1. PtAg5 in P4/mmm: r2SCAN meta-GGA phonon contribution to the basal-plane electrical resistivity at 300 K 2.763 μΩ cm, phonon-induced electrical resistivity in the c direction at 300 K 3.304 μΩ cm, electron-phonon coupling constant λ 0.154, conduction-electron mean free path at 300 K 37.00 nm
2. Ru2GeSn in P4/mmm: r2SCAN meta-GGA phonon contribution to the basal-plane electrical resistivity at 300 K 9.601 μΩ cm, phonon-induced electrical resistivity in the c direction at 300 K 12.49 μΩ cm, electron-phonon coupling constant λ 0.259, conduction-electron mean free path at 300 K 20.65 nm
3. SrCu2P4 in I4/mmm: r2SCAN meta-GGA phonon contribution to the basal-plane electrical resistivity at 300 K 59.47 μΩ cm, phonon-induced electrical resistivity in the c direction at 300 K 90.35 μΩ cm, electron-phonon coupling constant λ 0.471, conduction-electron mean free path at 300 K 7.663 nm
4. ZrTiAu in I4mm: r2SCAN meta-GGA phonon contribution to the basal-plane electrical resistivity at 300 K 25.28 μΩ cm, phonon-induced electrical resistivity in the c direction at 300 K 31.53 μΩ cm, electron-phonon coupling constant λ 0.238, conduction-electron mean free path at 300 K 8.266 nm
5. platinum monoboride in P4/nmm: DFT (PBEsol) (remark: doubtful) phonon contribution to the basal-plane electrical resistivity at 300 K 12.13 μΩ cm, conduction-electron mean free path at 300 K 7.237 nm
6. Ta3TiVN5 in P3m1: r2SCAN meta-GGA phonon contribution to the basal-plane electrical resistivity at 300 K 29.25 μΩ cm, phonon-induced electrical resistivity in the c direction at 300 K 168.7 μΩ cm, electron-phonon coupling constant λ 0.428, conduction-electron mean free path at 300 K 12.64 nm
7. Li2B in R-3m, in the Mg2B lattice: DFT (PBEsol) phonon contribution to the basal-plane electrical resistivity at 300 K 9.950 μΩ cm, phonon-induced electrical resistivity in the c direction at 300 K 34.51 μΩ cm, electron-phonon coupling constant λ 0.386, conduction-electron mean free path at 300 K 12.54 nm
8. Mg4ZnCu3 in P4/mmm: r2SCAN meta-GGA phonon contribution to the basal-plane electrical resistivity at 300 K 5.408 μΩ cm, phonon-induced electrical resistivity in the c direction at 300 K 5.569 μΩ cm, electron-phonon coupling constant λ 0.318, conduction-electron mean free path at 300 K 17.97 nm